Experiment gives unstrained ZnSe (F-43m) a hole mass of 0.6 m_e (density-of-states). With PBEsol, we obtain for zinc-blende ZnSe in F-43m (-0.75% biaxial strain in the (001) plane) a hole effective mass m_h* harmonically averaged over directions of 0.218 mₑ, a strain energy of 0.725 meV/atom and a ⟨σ_∥⟩ (tension positive) of -0.608 GPa.
Calculations on GaAlO3 in R3m (+1% (0001) biaxial strain, out-of-plane dimension fixed) with LDA (remark: doubtful: it relaxed to a cell whose proportions differ from the given one's by over 8%) yield a hole effective mass m_h* harmonically averaged over directions of 0.731 mₑ, a strain energy of 3.154 meV/atom and a ⟨σ_∥⟩ (tension positive) of 5.701 GPa.
Calculations on N-phase NaNbO3 with PBE (remark: doubtful) yield a hole effective mass m_h* harmonically averaged over directions of 2.882 mₑ.
Calculations on KMgBi in P4/nmm with LDA (VWN) (remark: doubtful) yield a hole effective mass m_h* harmonically averaged over directions of 0.127 mₑ.
Calculations on rock salt CsF in Fm-3m (-1% equibiaxial strain in (001)) with PBEsol yield a hole effective mass m_h* harmonically averaged over directions of 1.722 mₑ, a strain energy of 1.322 meV/atom and a ⟨σ_∥⟩ (tension positive) of -0.612 GPa.
Calculations on Cs2NaYBr6 in Fm-3m (fixed Cs2NaYCl6 cell) with PBEsol (remark: doubtful) yield a hole effective mass m_h* harmonically averaged over directions of 1.025 mₑ.
Calculations on perovskite KMgF3 in Pm-3m (P = 3 GPa) with PW91 (remark: doubtful) yield a hole effective mass m_h* harmonically averaged over directions of 2.431 mₑ.
Calculations on Ge2STe in R3m (-0.5% biaxial strain in the (0001) plane) with GLLB-SC yield a hole effective mass m_h* harmonically averaged over directions of 0.233 mₑ.